| Compound | System | Functional | Remark | Result |
|---|---|---|---|---|
| clean m-HfO2(-111) | C atom (bonded to 2 H, C and Ga; C-C 1.53 Å, C-Ga 1.98 Å) of intact adsorbed GaEt3, surface coverage 0.76 nm⁻² | r2SCAN+rVV10 | - | shortest C–H bond 1.09 angstrom; maximum C–H bond length 1.10 angstrom; height h above the top non-H atom of the adsorbate-free slab 2.9 angstrom |
| CH3-terminated α-cristobalite SiO2(101) (4.9 Si-CH3/nm²) | surface C atom (bonded to 3 H, and to C of the adsorbate; 0.5 Å above the adsorbate-free surface's top heavy atom) beside reacted CO (turned into C2H3O (with CH3 from the slab, on Si)), surface coverage 0.61 nm⁻² | r2SCAN+rVV10 | other products may be lower | shortest C–H bond 1.09 angstrom; maximum C–H bond length 1.10 angstrom; C–C bond length to the adsorbate 1.51 angstrom |
| clean RuAl(110) slab | C atom (bonded to 2 H, C and Ga, and to Ru of the surface) of intact adsorbed GaEt3, surface coverage 1.00 nm⁻² | r2SCAN+rVV10 | partly dissociated, with a bond stretched by over 18%; at best metastable, as a reacted form is lower | shortest C–H bond 1.09 angstrom; maximum C–H bond length 1.13 angstrom; d_C-C 1.53 angstrom; C–Ga bond length 2.02 angstrom; d(C–Ru_surf) 2.60 angstrom; height h above the top non-H atom of the adsorbate-free slab 2.7 angstrom |
| (2×2)-O_hcp/Ru(0001) at θ_O = 0.25 | C atom (bonded to 3 H and Si; C-Si 1.89 Å) of intact adsorbed SiMe3(NEt2), surface coverage 0.99 nm⁻² | r2SCAN+rVV10 | - | shortest C–H bond 1.09 angstrom; maximum C–H bond length 1.12 angstrom; height h above the top non-H atom of the adsorbate-free slab 1.5 angstrom |
| bare Rh(111) | C atom (bonded to 2 H, O and C; one of 4 alike) of intact adsorbed Si(OEt)4, coverage 1.01 per nm² | r2SCAN+rVV10 | - | shortest C–H bond 1.09 angstrom; maximum C–H bond length 1.10 angstrom; C–O bond length 1.45 angstrom; d_C-C 1.51 angstrom; height h above the top non-H atom of the adsorbate-free slab 3.1 angstrom |
| clean TiN(100) slab | C atom (bonded to 3 H and C) of intact adsorbed BuNH2, surface coverage 0.86 nm⁻² | r2SCAN+rVV10 | - | shortest C–H bond 1.09 angstrom; maximum C–H bond length 1.10 angstrom; d_C-C 1.52 angstrom; height h above the top non-H atom of the adsorbate-free slab 3.3 angstrom |
| hydroxyl-covered (0001) face of alpha-Al2O3 bearing 15.3 bridged OH groups per square nanometre | C atom (in C8H8O2Ru; bonded to 2 H and 2 C; one of 2 alike) of the adsorbed product of the step Ru(chd)(CO)3 → Ru(chd)(CO)2* + CO (chd = 1,3-cyclohexadiene), surface coverage 0.73 nm⁻² | r2SCAN+rVV10 | the product may have lower forms | shortest C–H bond 1.09 angstrom; maximum C–H bond length 1.10 angstrom; d_min(C–C) 1.52 angstrom; C-C bond length (max) 1.54 angstrom; height h above the top non-H atom of the adsorbate-free slab 5.2 angstrom |
| Mo(110), with half a layer of O in threefold hollows (2×1) | C atom (bonded to 3 H and Si; one of 3 alike) of intact adsorbed SiMe3(OMe), coverage 0.89 per nm² | r2SCAN+rVV10 | at best metastable, as a reacted form is lower | shortest C–H bond 1.09 angstrom; maximum C–H bond length 1.10 angstrom; C–Si bond length 1.85 angstrom; height h above the top non-H atom of the adsorbate-free slab 2.1 angstrom |
| bare Ir(111) | C atom (in C2H6N; bonded to 3 H and N; one of 2 alike) of the adsorbed product of the step SiMe3* → SiMe2* + Me* (earlier: SiMe3(NMe2) dissociates at its bond to NMe2), coverage 0.98 per nm² | r2SCAN+rVV10 | the product may have lower forms | shortest C–H bond 1.09 angstrom; maximum C–H bond length 1.10 angstrom; C–N bond length 1.47 angstrom; height h above the top non-H atom of the adsorbate-free slab 2.7 angstrom |
| amorphous Si3N4 with 4.3 NH2 and 4.3 NH per nm² | C atom (in C2H4; bonded to 2 H and C, and to N of the surface) of reacted C2H4 (inserted into a surface Si-N bond), coverage 0.86 per nm² | r2SCAN+rVV10 | one small patch, and a learned potential made the glass; the surface is metastable, as it has a lower form; other products may be lower | shortest C–H bond 1.08 angstrom; maximum C–H bond length 1.09 angstrom; d_C-C 1.52 angstrom; d(C–N_surf) 1.49 angstrom; height h above the top non-H atom of the adsorbate-free slab -1.1 angstrom |
| amorphous InGaZnO4 bearing 6.9 OH groups per square nanometer | C atom (bonded to 3 H and C; one of 3 alike) of intact adsorbed GaEt3, surface coverage 0.86 nm⁻² | r2SCAN+rVV10 | one small patch, and a learned potential made the glass; the surface is metastable, as it has a lower form | shortest C–H bond 1.09 angstrom; maximum C–H bond length 1.10 angstrom; d_C-C 1.53 angstrom; height h above the top non-H atom of the adsorbate-free slab 2.2 angstrom |
| Si0.5Ge0.5(100)(2×1) surface with one hydrogen atom bonded to each end of every dimer | C atom (in C9H24HfN3; bonded to 2 H, N and C; one of 3 alike) of the adsorbed product of the step Si-H* + Hf(NEtMe)4 → Si-Hf(NEtMe)3* + HNEtMe, surface coverage 0.82 nm⁻² | r2SCAN+rVV10 | one random arrangement of the alloy; the product may have lower forms | shortest C–H bond 1.09 angstrom; maximum C–H bond length 1.10 angstrom; C–N bond length 1.45 angstrom; d_C-C 1.53 angstrom; height h above the top non-H atom of the adsorbate-free slab 4.9 angstrom |
| bare W(110) | C atom (bonded to 3 H and N; one of 2 alike) of intact adsorbed SiMe3(NMe2), coverage 0.88 per nm² | r2SCAN+rVV10 | - | shortest C–H bond 1.09 angstrom; maximum C–H bond length 1.11 angstrom; C–N bond length 1.48 angstrom; height h above the top non-H atom of the adsorbate-free slab 2.9 angstrom |